Crystal & Space group & Theory & Volume after relaxation with a machine-learning interatomic potential instead of DFT [Å³ per atom] & Energy of formation ΔEf from a machine-learned interatomic potential at the geometry optimized with that potential rather than DFT [eV per atom] & Energy relative to competing phases from a machine-learning potential, on a geometry optimized with the potential but not with DFT [meV per atom] \\
\hline
ZrICl & Pnma & a learned potential, on a structure that the potential relaxed and DFT didn't & 26.69 & -1.409 & 78 \\
KV₄O₉ & P4̄ & a learned potential, on a structure that the potential relaxed and DFT didn't & 16.65 & -2.415 & 75 \\
Cu₂WSiN₄ & Pc & a learned potential, on a structure that the potential relaxed and DFT didn't & 11.19 & -0.258 & 250 \\
BeBH₅ & Cmc2₁ & a learned potential, on a structure that the potential relaxed and DFT didn't & 9.18 & -0.082 & 37 \\
CrSiO₃ & Pnma & a learned potential, on a structure that the potential relaxed and DFT didn't & 10.86 & -2.586 & 99 \\
ordered SmMg₃.₂₅Cd₀.₇₅Rh & Cmmm & a learned potential, on a structure that the potential relaxed and DFT didn't & 21.45 & -0.318 & 39 \\
MnRuSb & P4/nmm & a learned potential, on a structure that the potential relaxed and DFT didn't & 18.12 & -0.214 & 11 \\
BiNiReO₆ & P1̄ & a learned potential, on a structure that the potential relaxed and DFT didn't & 14.76 & -1.393 & 49 \\